Calculations on the (10-10) surface of W2MoN3 (space group P-62m) (4.3 Å film) with PBE (remark: doubtful) yield a density of states within about 0.2 eV of the Fermi level of 0.726 states/eV per atom.
Calculations on the NbO2 (001) surface (space group No. 12) (t_film = 18.9 Å) with PBE yield a density of states within about 0.2 eV of the Fermi level of 0.380 states/eV per atom.
With PBEsol, we obtain for a V_O⁰ center (site 2 of 2) in byströmite (MgSb2O6) (36-atom cell, μi = μi(pure element)) a defect formation energy of 3.73 eV.
Calculations on the NbVN2 (11-20) surface (space group No. 187) (t_film = 4.3 Å) with PBE yield a work function of 3.76 eV.
Calculations on the (010) surface of VSn2 (space group Fddd) (7.1 Å film) with PBEsol yield a density of states within about 0.2 eV of the Fermi level of 0.934 states/eV per atom.
Calculations on an As_Si center (next to 2 Co, 2 Ni and 6 Si) in CoNi3Si8 (space group No. 65) (6.25% As doping) with PBEsol yield a density of states within about 0.4 eV of the Fermi level of 0.250 states/eV per atom.
Calculations on the ordered IrPdGe0.5Si0.5 (11-20) surface (space group No. 156) (t_film = 4.1 Å) with PET-OMAD-S (machine-learned potential) yield a surface energy of 1.81 J/m².
With PBEsol, we obtain for a V_In⁰ center in Pt6InSb (space group No. 123) (32 atoms per supercell) a density of states within about 0.4 eV of the Fermi level of 0.536 states/eV per atom.
Calculations on ScVTa2O8 (space group No. 44) with SCAN (remark: doubtful) yield a density of states within about 0.4 eV of the Fermi level of 0.225 states/eV per atom and a spin polarisation near the Fermi level of 100 %.
With PBEsol, we obtain for a P_O center (next to 3 Sn) in Zn2Sn3O8 (space group No. 186) (substitution level 1/16) a net spin moment of the cell of 0.977 μB and a largest spin moment on one atom of 0.220 μB.
Calculations on a Co_Ir center in Lu2IrAgBi2 (space group No. 160) (substitution level 1/4) with PBEsol yield a density of states within about 0.4 eV of the Fermi level of 0.170 states/eV per atom.
With PBE, we obtain for a neutral Nb-on-Ti antisite in TiNbCo4 (space group F-43m) (24-atom cell) a mean outward shift of the defect site's first shell of neighbours of 0.009 Å and a largest shift of a host atom of 0.022 Å.
With PBE, we obtain for a V_Ag⁰ center (site 4 of 5) in Ag11CuSn4 (space group No. 42) (32-atom cell, μi = μi(pure element)) a defect formation energy of 0.33 eV.
With PBEsol, we obtain for a V_Ta⁰ center (next to 6 N) in Mo2Ta2CN3 (space group No. 156) (32 atoms per supercell) a density of states within about 0.4 eV of the Fermi level of 0.423 states/eV per atom.
With LDA, we obtain for InGaAl2O6 (space group R3) a calculated widest gap near the Fermi level of 2.802 eV and a calculated gap between filled and empty levels of 2.802 eV.
With r²SCAN, we obtain for a V_Mg⁰ center in MgYAg (space group No. 157) (27 atoms per supercell) a mean outward shift of the defect site's first shell of neighbours of -0.015 Å and a largest shift of a host atom of 0.156 Å.